r2SCAN ΔSCF on r2SCAN+rVV10 geometries run on bare C54-TiSi2(001), P atom (bonded to 2 Si and 2 Ti of the surface) of reacted PCl3 (split into P (on Si and Ti) and 3 × Cl (on Ti)), coverage 0.64 per nm² (remark: its lab check passed, but had no case like this; the thin slab distorts; the surface is metastable, as it has a lower form; other products may be lower) finished: P 2p3/2 binding energy (referenced to the Fermi level, calibrated to one measured line) = 128.42 eV
HSE06 ΔSCF run on model 3 of a 4H-SiC slab with SiO2-covered polar surfaces, added P atom (bonded to 3 C at 1.89 to 1.92 Å; 0.5 Å into the 4H-SiC from the interface at the Si face (0001) of 4H-SiC) at a Si dangling bond (backed by three C) with P in place of the Si (charge 0; 0.5 Å into the 4H-SiC from the interface at the Si face (0001) of 4H-SiC) in a stack (remark: atoms' shifts narrowly missed their lab check; one small model of the interface) finished: P 2p3/2 core-electron binding energy (CEBE) from the 4H-SiC VBM, with one-line calibration to experiment = 128.59 eV
PBEsol ΔSCF on r2SCAN+rVV10 geometries run on hydroxylated monoclinic ZrO2 (-111) facet with 4.5 μ-OH groups per nm², P atom (bonded to 3 H, and to Zr of the surface) of intact adsorbed PH3, coverage 0.75 per nm² (remark: its lab check passed, but had no case like this) finished: E_B(P 2p3/2) (adsorbate-free surface E_vac = 0, calibrated to one experimental line) = 136.10 eV